Simulation summary

The B interstitial (Bᵢ) in monoclinic HfO₂ (charge +2, spin 1/2, about C1 symmetry, nucleus: O with 4 Hf at 2.08 to 2.27 Å, 2.43 Å from the atom with the most spin) was studied in r2SCAN on HSE06 geometries (remark: this charge is never the stable one; in a test radical the isotropic part was over 25% off the all-electron value), where its ¹⁷O A_iso equals -38.9 MHz and its ¹⁷O axial hyperfine parameter b with A∥ = a + 2b equals -7.55 MHz.

Within r2SCAN meta-GGA, Ru replacing B (RuB) in zinc-blende BP (q = +1) is found to have a shortest Ru–P distance around Ru (×4) of 2.18 Å and a force constant k of the Ru–P stretch (4 nearest P atoms) of 17.0 eV/Å².